DFT (PBEsol) gives Pr₂O₂Te in I4/mmm a lattice constant a of 3.962 Å, a lattice parameter c of 12.64 Å, a crystal density of 7.387 g/cc, a nearest-neighbor distance averaged over all atoms of 2.528 Å and a shortest interatomic distance of 2.301 Å. Experimentally, Pr2O2Te (I4/mmm) has a = 4.06, c = 12.83 Å.

r2SCAN meta-GGA gives Ca2Ru3O8 in C2/m a lattice constant a of 11.47 Å, a cell length b of 5.682 Å, a lattice parameter c of 5.294 Å, a crystal density of 5.282 g/cc, a nearest-neighbor distance averaged over all atoms of 2.026 Å and a conventional unit cell angle β of 111.2 degrees.

r2SCAN meta-GGA gives CoNi in R3̄m a lattice constant a of 2.463 Å, a lattice parameter c of 24.21 Å, a crystal density of 9.217 g/cc, a nearest-neighbor distance averaged over all atoms of 2.457 Å and a shortest interatomic distance of 2.452 Å.

r2SCAN meta-GGA gives substitutional Rh on the In site (Rh_In) in TlSe-type In₀.₅Ga₀.₅Te (1 in 8) a lattice constant a of 8.397 Å, a lattice parameter c of 6.782 Å and a volumetric strain based on volume per atom of -3.465 %.